Calculated properties

compound, space group, case, method, remark, on-site IFC of W (softest axis) [eV/Å²], intermediate principal value of the onsite force-constant tensor Φii of the tungsten atom [eV/Å²], on-site force constant of W along the stiffest direction [eV/Å²]
cubic C, Fd-3m, "substitutional W atom (W_C), charge state +2, W relaxed off-center", hybrid DFT (HSE06), "from a small supercell, whose images affect the defect strongly", 37.5, 82.0, 82.0